First-principles data

When gaseous Nb(OEt)3⁻ (doublet, anion of: triethoxoniobium) is calculated with ωB97X-D3(BJ) (remark: the ion is at best metastable), the Hirshfeld atomic charge of Nb is 0.21 e, the least positive Hirshfeld charge on one ethoxo ligand is -0.44 e, the most positive Hirshfeld charge on one ethoxo ligand is -0.38 e, the Hirshfeld spin on Nb is 0.91, the lowest Hirshfeld spin population on one ethoxo ligand is 0.02 and the highest Hirshfeld spin population on one ethoxo ligand is 0.07. When gaseous Nb(OMe)2⁺ (triplet, cation of: dimethoxoniobium) is calculated with ωB97X-D3(BJ), the Hirshfeld atomic charge of Nb is 1.13 e, the stockholder (Hirshfeld) charge per MeO ligand is -0.06 e, the Hirshfeld spin on Nb is 2.02 and the Hirshfeld spin population per methoxide ligand is -0.01. When gaseous NbOF2⁺ (singlet, cation of: difluorooxoniobium) is calculated with ωB97X-D3(BJ), the Hirshfeld atomic charge of Nb is 1.53 e, the Hirshfeld atomic charge of O is -0.22 e and the Hirshfeld net atomic charge on each fluorine is -0.15 e. We ran ωB97X-D3(BJ) on gaseous Nb(NtBu)(NEt2)3 (name: (tert-butylimido)tris(diethylamido)niobium (TBTDEN)) and found that its Hirshfeld atomic charge of Nb is 0.77 e, its Hirshfeld charge q(NtBu) is -0.28 e, its least positive Hirshfeld charge on one diethylamido ligand is -0.17 e and its most positive Hirshfeld charge on one diethylamido ligand is -0.15 e. When gaseous NbO2F (name: fluorodioxoniobium) is calculated with ωB97X-D3(BJ), the Hirshfeld atomic charge of Nb is 1.15 e, the Hirshfeld net atomic charge on each oxygen is -0.42 e and the Hirshfeld atomic charge of F is -0.30 e. We ran ωB97X-D3(BJ) on gaseous NbCl5⁻ (doublet, anion of: niobium pentachloride) and found that its Hirshfeld atomic charge of Nb is 0.56 e, its lowest Cl Hirshfeld atomic charge is -0.37 e, its highest Hirshfeld charge on any Cl atom is -0.25 e, its Hirshfeld spin on Nb is 0.81, its lowest Hirshfeld spin population on a single Cl atom is 0.00 and its maximum Hirshfeld atomic spin population for Cl is 0.06. We ran ωB97X-D3(BJ) on gaseous Nb(NtBu)(NEt2)3⁻ (doublet, anion of: (tert-butylimido)tris(diethylamido)niobium (TBTDEN)) and found that its Hirshfeld atomic charge of Nb is 0.70 e, its Hirshfeld charge q(NtBu) is -0.54 e, its least positive Hirshfeld charge on one diethylamido ligand is -0.40 e, its most positive Hirshfeld charge on one diethylamido ligand is -0.37 e, its Hirshfeld spin on Nb is 0.78 and its Hirshfeld fragment spin of the tert-butylimide ligand is 0.03. When gaseous NbCl5(OH2)⁻ (doublet, anion of: aquapentachloroniobium) is calculated with ωB97X-D3(BJ), the Hirshfeld atomic charge of Nb is 0.54 e, the lowest Cl Hirshfeld atomic charge is -0.38 e, the highest Hirshfeld charge on any Cl atom is -0.27 e, the Hirshfeld charge on the aqua ligand is 0.10 e, the Hirshfeld spin on Nb is 0.81 and the lowest Hirshfeld spin population on a single Cl atom is 0.01. When gaseous NbF2Cl2⁻ (triplet, anion of: dichlorodifluoroniobium) is calculated with ωB97X-D3(BJ) (remark: a ground state's spin is unsure), the Hirshfeld atomic charge of Nb is 0.55 e, the Hirshfeld net atomic charge on each fluorine is -0.37 e, the Hirshfeld net atomic charge on each chlorine is -0.41 e, the Hirshfeld spin on Nb is 1.65, the spin population (Hirshfeld) of each fluorine atom is 0.07 and the spin population (Hirshfeld) of each chlorine atom is 0.10. We ran ωB97X-D3(BJ) on gaseous NbBr3⁻ (quartet, anion of: niobium tribromide) and found that its Hirshfeld atomic charge of Nb is 0.17 e, its Hirshfeld net atomic charge on each bromine is -0.39 e, its Hirshfeld spin on Nb is 2.71 and its spin population (Hirshfeld) of each bromine atom is 0.10. When gaseous Nb(NMe2)3⁻ (quartet, anion of: tris(dimethylamido)niobium) is calculated with ωB97X-D3(BJ) (remark: a ground state's spin is unsure), the Hirshfeld atomic charge of Nb is 0.39 e, the net Hirshfeld charge of each dimethylamido group is -0.46 e, the Hirshfeld spin on Nb is 2.51 and the Hirshfeld spin population on each NMe2 ligand is 0.16. We ran ωB97X-D3(BJ) on gaseous Nb(NtBu)(NEt2)3⁺ (doublet, cation of: (tert-butylimido)tris(diethylamido)niobium (TBTDEN)) and found that its Hirshfeld atomic charge of Nb is 0.77 e, its Hirshfeld charge q(NtBu) is -0.16 e, its least positive Hirshfeld charge on one diethylamido ligand is -0.01 e, its most positive Hirshfeld charge on one diethylamido ligand is 0.37 e, its Hirshfeld spin on Nb is -0.06 and its Hirshfeld fragment spin of the tert-butylimide ligand is 0.12.